formula	space group	system	functional	remark	result
monoclinic HfO2	P21/c	Al on Hf's site next to Ta on Hf's site, in its lowest form at each charge	HSE	the supercell may bias an open shell's anisotropy; not checked against measurements	dE_f/dε_∥ ((001) biaxial strain, tension positive, charge state -1, EF = E_VBM) 206 meV/%; formation energy change per unit tensile strain under [100] uniaxial stress, q = -1, EF at the valence band maximum 5 meV/%
corundum (Al2O3)	-	carbon-copper pair (C_O–Cu_i), in its lowest form at each charge	r²SCAN	the spin is unsure; the supercell may bias an open shell's anisotropy; not checked against measurements	dE_f/dε_∥ ((001) biaxial strain, tension positive, charge state +1, EF = E_VBM) -135 meV/%; strain sensitivity of the defect formation energy under [100] uniaxial tensile stress, signed minimum over orientations (q = +1, Fermi level at VBM) -59 meV/%; max. dE_f/dε over orientations (uniaxial stress ∥ [100], tensile ε > 0, q = +1, EF = E_VBM) -38 meV/%